First-principles data

DFT-r2SCAN predicts that Ba2SrTi3O9 (space group P4/mmm) (-3% [100] uniaxial strain) has an elastic strain energy of 10.66 meV atom⁻¹ and a uniaxial stress σ (positive in tension) of -9.255 GPa.